First-principles data

* bare amorphous Al2O3, surface Al atom (bonded to 2 O, and to F and C of the adsorbate; 0.1 Å above the adsorbate-free surface's top heavy atom) beside reacted CF2 (split into CF (on Al and O) and F (on Al)), coverage 0.90 per nm²: PBEsol ΔSCF on r2SCAN+rVV10 geometries (remark: its lab check passed, but had no case like this; one small patch, and a learned potential made the glass; its calibration, in a metal, may not carry over; other products may be lower) binding energy Eb of the aluminum 2p3/2 level with respect to the vacuum level of the surface without adsorbates (calibrated to one measured line) 79.29 eV